Simulation summary

crystal & system & method & zero-point energy correction to the activation energy from the adsorbed state [eV] & zero-point vibrational contribution to the energy of the activated complex, relative to the separated reactants [eV] & zero-point vibrational energy (ZPVE) correction to the adsorption energy of the reactant before it reacts [eV] & change in zero-point energy from the separated reactants to the separated products [eV] \\
\hline
H-covered Ge(001)-2×1 & reaction SnH4(g) + H* → SnH3* + H2(g) (exchange with a surface group; the two bonds swap partners) at a surface Ge atom, 2.56 nm² cell & r2SCAN+rVV10 & -0.01 & 0.02 & 0.03 & -0.08 \\